{"compound": "Ti8AsP3Sb4", "space_group": "I4/mmm", "method": "PBEsol", "ΔEf [eV/atom]": -0.6}
{"compound": "SrMoF6", "space_group": "R-3", "method": "CHGNet 0.3.0 (machine-learned potential)", "cell volume per atom [Å^3/atom]": 21}
{"compound": "Fe6Pt5Ni", "space_group": "Immm", "system": "biaxial ε∥ = +1%, (100) plane", "method": "PBEsol", "near-Fermi-level density of states (DOS, window half-width ≈ 0.4 eV) [states/eV per atom]": 0.780, "near-EF spin polarization [%]": -28.58, "largest local magnetic moment (spin contribution) [μB]": 2.866, "energy relative to the unstrained structure [meV atom⁻¹]": 2.068, "average in-plane normal stress (+ tensile, − compressive) [GPa]": 2.464}
{"compound": "Mn2Ir4TlAl", "space_group": "P4/mmm", "method": "HSE06", "remark": "not the ground state", "near-Fermi-level density of states (DOS, window half-width ≈ 0.2 eV) [states/eV per atom]": 0.419, "near-EF spin polarization [%]": 36.92, "largest local magnetic moment (spin contribution) [μB]": 4.334}
{"compound": "NpO2F2", "space_group": "R-3m", "system": "+3% uniaxial strain along [11-20]", "method": "MACE-MPA-0+D3(BJ) (machine-learned potential)", "wavenumber of the lowest-lying optical phonon at the Brillouin zone centre (negative if imaginary) [cm^-1]": 129.7}
{"compound": "Mn2FePtPd2", "space_group": "P4mm", "system": "+3% axial strain in the [110] direction", "method": "LDA (VWN)", "remark": "not the ground state", "total magnetic moment per atom [μB per atom]": 2.0}
{"compound": "Ni2Co5Cu", "space_group": "Cmmm", "method": "r2SCAN", "ΔEf [eV/atom]": 0.0}
{"compound": "Nb3Mn5Co3Al", "space_group": "P3m1", "method": "OFR2", "near-Fermi-level density of states (DOS, window half-width ≈ 0.4 eV) [states/eV per atom]": 1.202}
{"compound": "NaRb2Ag3BiSb", "space_group": "R3m", "method": "WC", "remark": "doubtful: it includes the strain energy of another functional's geometry", "ΔEf [eV/atom]": -0.2}
{"compound": "Co5Pb", "space_group": "Cmmm", "method": "MACE-MPA-0 (machine-learned potential)", "ΔEf [eV/atom]": 0.3}
{"compound": "Zr7Te", "space_group": "Fm-3m", "method": "MACE-MPA-0 (machine-learned potential)", "Hill shear modulus [GPa]": 28.13, "Hill-averaged Young's modulus [GPa]": 77.71, "elastic stiffness coefficient c11 [GPa]": 120.4, "elastic stiffness coefficient c12 [GPa]": 103.5, "elastic stiffness coefficient c44 [GPa]": 59.24, "Poisson's ratio (Voigt–Reuss–Hill average)": 0.381}
{"compound": "MoMnSe4", "space_group": "C2/m", "method": "MACE-MPA-0 (machine-learned potential)", "remark": "doubtful: it includes the strain energy of another functional's geometry", "ΔEf [eV/atom]": -0.4}